First-principles data

Q: What does ωB97M-V/SMD//B3LYP-D4 give for the aqueous cleavage of the Si-Si bond of SiH(OH)-SiH2 in the ring SiH(OH)(SiH2)5 (a cluster model of amorphous silicon) by F⁻ (3 extra explicit H2O, [etchant] = 1 M, associative pathway) (remark: this method missed its lab check; the change with temperature is unreliable; rough, as its top isn't a saddle)?
A: The largest free energy barrier at 80 °C measured from the reactants or any preceding minimum is 55.4 kJ mol⁻¹ and the log10 of the pseudo-first-order Eyring rate constant per bond in s⁻¹ at 80 °C and 1 mol/L etchant is 4.7.

Task: estimate the ωB97M-V/SMD//B3LYP-D4 result for H3O⁺-mediated Zn–S bond hydrolysis in Zn(OH)(H2O)2–SH (ZnS cluster model) in aqueous solution (explicit solvation by 3 extra waters, 1 molar etchant, hydrolytic mechanism) (remark: this method missed its lab check; the change with temperature is unreliable; the metal has fewer neighbors than in many solids, so may react far more easily than its film; the metal may hold too few waters; ωB97M-V's barriers on metals are below measured ones).
Answer: largest free energy barrier at 80 °C measured from the reactants or any preceding minimum 55.7 kJ mol⁻¹, log10 of the pseudo-first-order Eyring rate constant per bond in s⁻¹ at 80 °C and 1 mol/L etchant 4.6, largest free energy barrier at 160 °C measured from the reactants or any preceding minimum 55.8 kJ mol⁻¹ and log10 of the pseudo-first-order Eyring rate constant per bond in s⁻¹ at 160 °C and 1 mol/L etchant 6.2